Crystal & Space group & System & Method & Remark & Result & expt. \\
\hline
tetragonal Be4CdTe5 (116) & #119 & - & r²SCAN+rVV10 & perhaps lowered by a distortion & surface energy σ 0.58 J/m² & - \\
orthorhombic GaAsSe & #62 & - & vdW-DF3-opt2 & - & average volume per atom 24.4 Å³ per atom & - \\
orthorhombic MoGd3O7 & #19 & - & r²SCAN+U & - & shear modulus μ 69 GPa; E-modulus 175 GPa & - \\
rhombohedral CoFe6 (01-12) & #166 & - & DFT-r2SCAN & - & surface energy σ 2.64 J/m² & - \\
cubic AsTe (211) & #225 & - & DFT-r2SCAN & - & workfunction 4.42 eV & - \\
monoclinic KC3O4N3 & #11 & - & DFT-r2SCAN & - & average volume per atom 15.2 Å³ per atom & - \\
scheelite-type ZrGeO4 & - & neutral O-site vacancy (V_O) & DFT-r2SCAN & - & net magnetic moment of the vacancy supercell relative to the pristine supercell 0.00 μB & - \\
cubic Al2CaO4 & #227 & - & r²SCAN+rVV10 & - & density 3.51 g/cm3; cohesive energy (E_coh) 6.24 eV/atom & Al2CaO4 (P21/c): density 2.972 g/cm³ (298 K) \\
TiTeSe & P21/m & - & r²SCAN+rVV10 & - & density 5.60 g/cm3; decomposition energy ΔEd (compound minus competing phases) 12 meV/atom; cohesive energy (E_coh) 4.44 eV/atom; N(EF) 0.28 per eV per atom & TiTeSe (CdI2 type, P-3m1): density 5.79 g/cm³ (X-ray diffraction) \\
tetragonal SnMg2GeP4 & #82 & - & the Wannier-Mott model (on r²SCAN's masses and permittivity) & by the Wannier-Mott model & calculated exciton binding energy Eb accounted for in the optical band gap 0.04 eV & - \\
orthorhombic ScZnRbTe3 & #63 & - & G0W0 from r²SCAN (with r²SCAN's spin-orbit coupling added) & - & calculated minimum direct band gap (G0W0+SOC) 2.06 eV; calculated Eg,dir − Eg (G0W0+SOC) 0.00 eV & - \\
hexagonal Sb2Si3O9 & #176 & - & r²SCAN+D4 & - & exfoliation energy per unit area 43.1 meV/Å^2 & - \\
ScGa3N4 & Cm & - & r²SCAN+rVV10 & - & total magnetic moment per atom 0.00 μ_B/atom & - \\
orthorhombic MnSeO3 (110) & #62 & - & r²SCAN+rVV10 & - & surface energy σ 0.63 J/m² & - \\
CuPd5Se8 & C2/m & - & DFT-r2SCAN & - & shear modulus μ 21 GPa; E-modulus 58 GPa & - \\
tetragonal SnAl4Sb2Te & #121 & - & HSE06+D3 & - & average volume per atom 28.5 Å³ per atom & - \\